DFT results

r2SCAN gives CuPtSb [Cmce] an imaginary part of the interband dielectric function at 0.5 eV of 75, an imaginary part of the interband dielectric function at 0.75 eV of 71, an imaginary part of the interband dielectric function at 1 eV of 54, an imaginary part of the interband dielectric function at 1.25 eV of 42, an imaginary part of the interband dielectric function at 1.5 eV of 29 and an imaginary part of the interband dielectric function at 2 eV of 17.